Simulation summary

- amorphous InGaZnO4 with a low mass density of 5.53 g cm⁻³, O atom (neighbours Ga at 1.88 Å (which has 4 O), In at 2.04 Å (4 O), In at 2.07 Å (5 O); 2.35 Å from the defect) at an O vacancy (charge +2; the missing O was bonded to 2 In and 1 Ga; nearest metals In at 2.1 Å, In at 2.5 Å, Ga at 2.6 Å, Ga at 3.2 Å and Zn at 3.6 Å): LAK on r2SCAN geometries (remark: such values missed their lab check; a learned potential made the glass; includes a lasting rearrangement of the glass) C_Q(¹⁷O) 5.47 MHz, asymmetry η_Q of the quadrupole coupling tensor 0.86